Computed values

orthorhombic VRuAgAu (Pmmm, No. 47) by DFT (r2SCAN) (remark: doubtful) -> magnetic moment 0.3 μB per atom
tetragonal MnPt₈ (I4/mmm, No. 139), +2.25% [100]/[001] shear strain by vdW-DF-cx -> magnetic moment 0.5 μB per atom
tetragonal Mn₂CuSi (P4/mmm, No. 123) by PBEsol+SOC -> magnetic moment 1.2 μB per atom
trigonal CoPdAg₂In (P3m1, No. 156), (0001) biaxial strain, ε = +0.8% by DFT (r2SCAN) -> magnetic moment 0.4 μB per atom
tetragonal RhCo₂Al₃ (P4/mmm, No. 123) by DFT (PBEsol) -> magnetic moment 0.0 μB per atom
Sc2CrN3 (I4/mmm), on the lattice of Sc2TiN3 by DFT (PBEsol) -> magnetic moment 0.5 μB per atom
trigonal BaIrPdO₆ (P312, No. 149), (0001) biaxial strain, ε = -1.6% by MS1 -> magnetic moment 0.3 μB per atom
trigonal SrVZnF₆ (P312, No. 149) by ωB97X -> magnetic moment 0.3 μB per atom